First-principles data

We ran PBE0-D3(BJ) on the gas-phase reaction Zn(OtBu)2 + NH3 → Zn(NH2)(OtBu) + tBuOH and found that its modulus of the imaginary harmonic frequency of the transition structure is 1091 1/cm, its r‡(N···H), breaking is 1.311 Å, its r‡(Zn···O), breaking is 2.034 Å, its RTS(O-H) for bond formation is 1.198 Å and its RTS(Zn-N) for bond formation is 1.953 Å.